Simulation summary

PBEsol ΔSCF on HSE06 geometries gives a Ga atom (bonded to 1 O at 1.90 Å and 3 N at 1.92 to 1.95 Å; 0.9 Å into the GaN from the interface at the Ga face (0001) of GaN) in a stack of Al2SiO5 on GaN(0001) (remark: atoms' shifts narrowly missed their lab check; one small model of the interface) a core-level Ga 2p binding-energy shift (relative to the mean line inside the GaN) of 0.22 eV, an initial-state part of the Ga 2p shift (relative to the mean line inside the GaN) of -0.02 eV and a final-state (screening) part of the Ga 2p shift (relative to the mean line inside the GaN) of 0.24 eV. LAK ΔSCF on r²SCAN geometries gives a Ga atom (with a share of the trapped electrons; neighbours O at 1.88, 1.88 and 1.92 Å; nearest metal In at 2.68 Å; 1.49 Å from the defect) at an O vacancy (charge 0; the missing O was bonded to 2 In and 2 Ga; nearest metals Ga at 1.5 Å, In at 1.9 Å, In at 2.3 Å, Ga at 2.5 Å and Ga at 3.4 Å) in In-Ga-O in the amorphous phase (In:Ga at. ratio 1:2) (remark: not checked against measurements; a learned potential made the glass) a core-level Ga 2p binding-energy shift (relative to its element's mean in the defect-free film) of -0.82 eV. HSE06 ΔSCF on r²SCAN geometries predicts that a Ga atom (neighbours O at 1.81, 1.85 and 1.86 Å; H at 1.58 Å; nearest metal Ga at 2.98 Å; 1.58 Å from the defect) at an O vacancy holding one H (charge -1; as H on metal; the missing O was bonded to 2 In and 1 Ga; nearest metals Ga at 1.7 Å, In at 2.3 Å, In at 2.4 Å, Ga at 3.1 Å and In at 3.2 Å) in In-Ga-O in the amorphous phase (In:Ga at. ratio 1:1) (remark: not checked against measurements; a learned potential made the glass; metals trap two of the electrons, and in HSE06 such forms are almost never as stable as charge +1; without the cell's charged background, about 0.2 eV higher per unit of positive charge) has a core-level Ga 2p binding-energy shift (relative to its element's mean in the defect-free film) of 0.02 eV. r²SCAN ΔSCF predicts that a Ga atom (neighbours O at 1.84, 1.86, 2.09 and 2.16 Å; H at 1.66 Å; nearest metal In at 3.03 Å; 1.66 Å from the defect) at an O vacancy holding one H (charge +1; as H on metal; the missing O was bonded to 2 In and 1 Ga; nearest metals Ga at 1.9 Å, In at 2.3 Å, In at 2.6 Å, Zn at 2.8 Å and In at 3.1 Å) in amorphous InGaZnO$_4$ generated with a cooling rate of 270 K/ps (remark: not checked against measurements; a learned potential made the glass; without the cell's charged background, about 0.2 eV higher per unit of positive charge) has a core-level Ga 2p binding-energy shift (relative to its element's mean in the defect-free film) of 0.55 eV.